Calculated properties

formula	case	functional	remark	net energy change from non-interacting reactants to product at the preferred site among those tested [eV]
amorphous SiO2 with 4.1 F per nm²	etch step (*O)SiF3 + CF2(g) → SiF3-CF2-*O (CF2 inserting into the Si-O back bond; once the site has reacted with 2 HF), at a site with one Si that starts bonded to F at 1.56, F at 1.57, F at 1.57 and O at 1.60 Å, whose 1.60 Å bond breaks, 1.45 nm² cell	rev-vdW-DF2//r²SCAN+rVV10	not checked against measurements; an adsorbed atom ends beneath the surface; one patch of a glass that a learned potential made; one site of one small amorphous model; the surface is metastable, as it has a lower form	-1.09